Task: estimate the DD-PBE0 on HSE06 geometries result for the S(O)–La(Hf) center in monoclinic HfO2 (P2_1/c) (charge 0, spin 1/2, on the O site with 3 Hf at a mean 2.08 Å, about C1 symmetry, nucleus: O with 3 Hf at 2.09 to 2.23 Å and 1 La at 2.42 Å, 3.01 Å from the atom with the most spin) (remark: this charge is never the stable one).
Answer: isotropic ¹⁷O hyperfine constant A_iso -6.61 MHz, anisotropic part b of the ¹⁷O hyperfine interaction (A∥ = a_iso + 2b) -3.78 MHz, nuclear quadrupole coupling constant of ¹⁷O 0.86 MHz and spin-up minus spin-down electron count in the atom's Voronoi cell 0.026 electrons

Q: What does r2SCAN on HSE06 geometries give for the Va(O)–Hf(Al) center in alpha-Al2O3 (R-3c) (charge -2, spin 1/2, about C1 symmetry, nucleus: O with 4 Al at 1.88 to 1.93 Å, 3.38 Å from the atom with the most spin) (remark: in a test radical the isotropic part was over 25% off the all-electron value)?
A: The isotropic ¹⁷O hyperfine constant A_iso is -33.8 MHz and the anisotropic part b of the ¹⁷O hyperfine interaction (A∥ = a_iso + 2b) is -3.26 MHz.

Q: What does DFT-HSE06 give for the F(i)–Cl(O) center in monoclinic ZrO2 (charge -1, spin 1/2, on the O site with 3 Zr at a mean 2.09 Å, about C1 symmetry, nucleus: O with 4 Zr at 2.13 to 2.23 Å, 2.17 Å from the atom with the most spin)?
A: The isotropic ¹⁷O hyperfine constant A_iso is 0.92 MHz, the anisotropic part b of the ¹⁷O hyperfine interaction (A∥ = a_iso + 2b) is -2.99 MHz, the nuclear quadrupole coupling constant of ¹⁷O is -0.89 MHz, the nuclear quadrupole coupling asymmetry η is 0.62, the spin-up minus spin-down electron count in the atom's Voronoi cell is 0.037 electrons and the PAW-sphere p spin population of the atom is 0.003 electrons.